DFT results

harmonic transition-state theory on r2SCAN+rVV10//rev-vdW-DF2 run on reaction Ni(dmap)2* → Ni(CH3N(CH3)CH2C(CH3)O)(dmap)* + H* on Al/Ni-terminated NiAl(110) precovered with 2.4 CH3 per nm², 1.64 nm² cell, dmap: 1-dimethylamino-2-propoxide (remark: the same calculation in rev-vdW-DF2 missed its lab check on clean surfaces' barriers; may be too fast, as any rise to the separated fragments isn't counted) finished: log10 kf(200 °C) in s⁻¹ = 1.1, log10 kf(300 °C) in s⁻¹ = 3.2, log10 kf(400 °C) in s⁻¹ = 4.7
r2SCAN-D4/SMD//B3LYP-D4 run on the aqueous cleavage of the Y-O bond of Y(OH)F(H2O)-OY(OH)2(H2O) (a cluster model of Y2O3) by acid hydrolysis with H3O⁺, 3 further explicit waters, etchant at 1 mol/L, hydrolysis (remark: this method missed its lab check; the change with temperature is unreliable; the metal has fewer neighbors than in many solids, so may react far more easily than its film; the metal may hold too few waters; ωB97M-V's barriers on metals are below measured ones; forms with a further bridge, which can be much lower, were left out) finished: log10 k (Eyring, per bond, k in s⁻¹, 80 °C, 1 M etchant) = 6.3, log10 k (Eyring, per bond, k in s⁻¹, 160 °C, 1 M etchant) = 7.2
HSE06 on r2SCAN+rVV10 geometries run on self-standing CeO₂(100) film of 6 cationic layers derived from the bulk Fm-3m fluorite structure, at +2% biaxial strain, bare (remark: not checked against measurements) finished: surface formation energy (mean of both faces, relative to the equally strained crystal) = 1.48 J m-2, energy relative to the bulk cubic (fluorite, Fm-3m) phase without strain = 536.9 meV per cation, energy of the equally strained crystal that it was cut from relative to the bulk cubic (fluorite, Fm-3m) phase without strain = 65.7 meV per cation, absolute value of the vacuum-level discontinuity across the film = 0.00 eV
DFT (r2SCAN) run on an SnS-type monolayer of SiGeS2 (Si and S above, Ge and S below), in a form with the polar displacement along the diagonal, on its own relaxed lattice (remark: not checked against measurements; the gap closes away from the polar form, so it's sensitive to the k-mesh) finished: energy measured from that of the polar phase = 318.69 meV per 4-atom cell
r2SCAN molecular dynamics run on fluorinated rutile GeO2(110), with 5.6 terminal F and 5.6 bridging F per nm², recoil ejection of O from the surface, kick along the outward normal to the O atom, which has 3 O-Ge bonds to the surface and lies 1.85 Å below the highest atom, 1.07 nm² cell at 0 K (remark: not checked against measurements) finished: residual outward Ek of escaped O (est., E_recoil = 11.26 eV) = 0.71 eV
r2SCAN+rVV10 run on iPrOH adsorbed on hydroxylated monoclinic HfO2(001), with 7.6 bridging OH per nm², coverage 0.95 per nm², intact finished: shortest interfacial O-Hf bond, adsorbate O to substrate Hf = 2.34 Å, shortest hydrogen bond (O-H···O), adsorbate H to acceptor = 1.92 Å, largest Δd(C-O) on adsorption = 0.025 Å, largest Δd(O-H) on adsorption = 0.024 Å
hybrid DFT (HSE06) run on substitutional F at the O site in amorphous Ga₂O₃, at an O site originally bonded to Ga at 1.83 Å, Ga at 1.93 Å, Ga at 1.95 Å (remark: a learned potential made the glass; not checked against measurements; one site in one model) finished: Fermi level, counted upwards from the conduction band minimum, at which the ion takes two electrons and parts into a neutral O vacancy and a distant ion (charge +1) = 0.28 eV
PBEsol ΔSCF on r2SCAN geometries run on h-BN (space group P63/mmc), B on N's site next to Mg on B's site, at the measured lattice, charge +3, atom: Mg with 3 N at 2.11 to 2.19 Å and 4 B at 2.36 to 2.57 Å, part of the defect (remark: such values missed their lab check, which had only other elements; the frozen core may make Mg's shifts 10 to 20% too large; less sure, as charge may have moved towards the hole) finished: Mg 2p XPS chemical shift vs. Mg on the B site (q = -1) = 6.87 eV
rev-vdW-DF2 run on reaction Ti(C6H6)2(g) + 4 SiH2I2(g) → TiSi2(s) + 2 C6H6(g) + 2 SiHI3(g) + 2 H2(g) + 2 HI(g) (remark: this method missed its lab check, putting depositions too far uphill) finished: reaction energy (electronic) = -0.65 eV, ΔG_rxn (200 °C, each gas at 1 bar) = -2.31 eV, ΔG_rxn (300 °C, each gas at 1 bar) = -2.63 eV, ΔG_rxn (400 °C, each gas at 1 bar) = -2.95 eV
HSE06 on r2SCAN geometries run on amorphous In-Ga-O with In:Ga = 3:1, In atom (neighbours O at 2.04, 2.05, 2.14 and 2.31 Å; nearest metal Ga at 3.09 Å; 2.71 Å from the defect) at an O vacancy (charge +2; the missing O was bonded to 2 In and 1 Ga; nearest metals Ga at 2.1 Å, In at 2.5 Å, In at 2.7 Å, In at 3.1 Å and In at 3.2 Å) (remark: such values missed their lab check, which had only other elements; a learned potential made the glass) finished: nuclear quadrupole interaction constant C_Q(¹¹⁵In) = 485 MHz, quadrupole asymmetry parameter η = 0.62
DFT (r2SCAN) run on amorphous Ga-Zn oxide (Ga:Zn = 2:1), Ga atom (with a share of the trapped electrons; neighbours O at 1.86, 1.88 and 2.03 Å; nearest metal Ga at 2.55 Å; 1.73 Å from the defect) at an O vacancy holding one H (charge -1; as H on metal; the missing O was bonded to 3 Ga; nearest metals Ga at 1.6 Å, Ga at 1.7 Å, Ga at 2.2 Å, Zn at 3.3 Å and Ga at 3.5 Å) (remark: not checked against measurements; a learned potential made the glass; metals trap two of the electrons; without the cell's charged background, about 0.2 eV higher per unit of positive charge; with the core hole its sign may differ) finished: Ga 1s binding energy shift without final-state effects, relative to the Ga average in the defect-free film = 0.03 eV, defect-induced initial-state shift in the Ga 1s binding energy of the same atom = -0.28 eV
r2SCAN+rVV10 run on a shorted capacitor of wurtzite Al0.67Sc0.33N (0001) between Mo(110) electrodes, 8 cation planes thick, ordered alloy with zigzag chains of the rarer cation, bcc Mo strained to fit the film, abrupt single-domain model, with Hf in place of all the outermost cations at its top interface, polarized toward the top interface (remark: not checked against measurements) finished: normal component of the electric field within the film (negative if directed against the polarisation) = 0.9 MV/cm
HSE06-D3(BJ)//r2SCAN+rVV10 run on adsorbate-free GaAs(110), etch step *AsH2 + *AsH → *As + AsH3(g) (AsH3 forming from AsH2 and a neighbouring AsH; once the site has reacted with 3 HBr), 1.35 nm² cell (remark: its k-points omit Γ, so the gap may be too wide; the initial surface may have a lower form) finished: theoretical energy gap Eg of the thin slab with its surface states prior to the reaction = 2.11 eV, HOMO level of the slab before the etch step (E_vac = 0) = -6.25 eV, E_LUMO (slab, before reaction, vs. vacuum) = -4.14 eV
optB88-vdW on rev-vdW-DF2 geometries run on clean Pt(111), ordered monolayer of the sulfonic acid C8H18O3S (R-SO3H → RSO3* + ½ H2, R = octyl), 3.75 molecules per nm², 1 per cell (remark: not checked against measurements; noisy by about 0.05 eV) finished: WF of the uncoated surface = 6.00 eV
hybrid DFT (HSE06) run on α-Al₂O₃ (space group R3̄c), Ga–C defect pair (Ga_Al–C_Al), charge +3, spin 1, about C1 symmetry, nucleus: O with 3 Al at 1.88 to 2.02 Å, with the most spin finished: atomic p spin population ρp (PAW sphere) = 0.631 electrons
DFT (r2SCAN) run on amorphous In-Zn-O with In:Zn = 2:1, O atom (bonded to 4 In; 3.82 Å from the defect) at an O vacancy (charge +2; the missing O was bonded to 3 In; nearest metals In at 2.3 Å, In at 2.3 Å, In at 2.4 Å, Zn at 3.1 Å and In at 3.6 Å) (remark: not checked against measurements; a learned potential made the glass; without the cell's charged background, about 0.2 eV higher per unit of positive charge; with the core hole its sign may differ) finished: O 1s binding energy shift without final-state effects, relative to the O average in the defect-free film = 0.39 eV, defect-induced initial-state shift in the O 1s binding energy of the same atom = 0.09 eV
DFT (r2SCAN) run on periclase (MgO), Sc–Sc defect pair (Sc_Mg–Sc_Mg), in its lowest form at each charge (remark: the pair may not be bound; not checked against measurements) finished: V_rel (q = +2, EF = VBM) = 10.9 Å³, relaxation volume in charge state +2 with the Fermi level at the conduction band minimum = 30.5 Å³, minimum dE_f/dε over defect orientations for biaxial tensile strain in the (001) plane, q = +2, EF at the VBM = -159 meV/%, (dE_f/dε_∥)_max over orientations, (001) biaxial strain, tension positive, q = +2, EF = E_VBM = -157 meV/%, dE_f/dε for uniaxial stress ∥ [110] (ε > 0 in tension, q = +2, EF = E_VBM, min. over orientations) = -79 meV/%, maximum strain derivative of the defect formation energy over orientations, uniaxial tension along [110], charge state +2, Fermi level at the VBM = -73 meV/%
DFT (r2SCAN) run on amorphous In-Ga-O with In:Ga = 2:1, Ga atom (bonded to 4 O; 3.11 Å from the defect) at interstitial H (charge -1; as H on metal; nearest metals Ga at 1.6 Å, In at 2.1 Å, Ga at 3.0 Å, Ga at 3.1 Å and Ga at 3.4 Å) (remark: not checked against measurements; a learned potential made the glass; usually not the lowest form at this charge; without the cell's charged background, about 0.2 eV higher per unit of positive charge; with the core hole its sign may differ) finished: Ga 1s binding energy shift without final-state effects, relative to the Ga average in the defect-free film = -0.09 eV, defect-induced initial-state shift in the Ga 1s binding energy of the same atom = 0.08 eV
DFT (PBEsol) run on single Co atom adsorbed on Ta(110) with 1/4 of the top-layer Ta atoms replaced by Co (remark: the same calculation in r2SCAN+rVV10 missed its lab check on metal adatoms; it's partly embedded in the top layer; functionals disagree on its spin; the added element's arrangement is assumed) finished: adatom binding energy relative to the free atom (negative = bound) = -5.833 eV
r2SCAN ΔSCF on HSE06 geometries run on coherent epitaxial film of Al₀.₂₅Ga₀.₇₅N on the (0001) surface of GaN, N atom (bonded to 4 Ga at 1.88 to 1.99 Å; 2.7 Å from the defect's centre; 4.3 Å into the GaN from the interface at the Ga face (0001) of GaN) at interstitial H (charge +1; 2.4 Å into the GaN from the interface at the Ga face (0001) of GaN) in a stack (remark: atoms' shifts narrowly missed their lab check; one small model of the interface; the alloy is an ordered stand-in) finished: N 1s core-level shift (CLS) referenced to the same atom in the defect-free cell = 0.55 eV
rev-vdW-DF2 run on P in place of one Ru atom 2.3 Å below the Ru(10-11) surface (remark: this method missed its lab check on pure metals) finished: P-on-Ru defect formation energy E_f (chemical potentials: gas-phase PH₃ − 3/2 H₂ for P, elemental solid for Ru) = 0.25 eV, segregation energy relative to the equivalent site 4.4 Å below the surface (negative if this site is favored) = 0.05 eV
rev-vdW-DF2 run on α-cristobalite SiO₂(101) slab bearing 4.9 single silanols (≡Si-OH) per square nanometer of surface, band of the rock of CH3 bonded to C (the highest in wavenumber of 5 such; 2 modes per cell) at the reacting site after the step O-SiMe3* + [AlMe2(OiPr)]2 → O-Al2Me3(OiPr)2* + SiMe4 (earlier: SiMe3(NMe2) binds at O-H and loses NMe2 as HNMe2), 1.6 nm² cell (remark: such values missed their lab check in r2SCAN+rVV10; the product may have lower forms) finished: intensity-weighted mean harmonic frequency = 1160 cm-1
optB88-vdW//rev-vdW-DF2 run on dissociation of adsorbed Si₃H₈ into SiH₃SiH₂SiH₂* and H* on Si-terminated Mo₃Si(110) bearing 3.0 CO per nm², 1.35 nm² cell (remark: the same calculation in rev-vdW-DF2 missed its lab check on clean surfaces' barriers) finished: reverse Ea relative to isolated adsorbed products = 0.09 eV, transition-state energy relative to the gas-phase reactant = -1.77 eV, TS energy shift, covered minus clean surface, gas-referenced = 0.01 eV
harmonic transition-state theory on r2SCAN+rVV10//rev-vdW-DF2 run on CH₃CH₂I* → CH₂CH₂I* + H* on Mo(110) precovered with 8.9 Cl/nm², 1.12 nm² cell (remark: the same calculation in rev-vdW-DF2 missed its lab check on clean surfaces' barriers; the barrier may be too high, as the path starts above the reactants' lowest state; the layer rearranges into a higher form than its reference, and a lower one may exist) finished: log10 kf(200 °C) in s⁻¹ = -4.5, log10 kf(300 °C) in s⁻¹ = -1.7, log10 kf(400 °C) in s⁻¹ = 0.3, log10 of the reactive sticking coefficient at 300 °C, neglecting site blocking by the layer = -15.0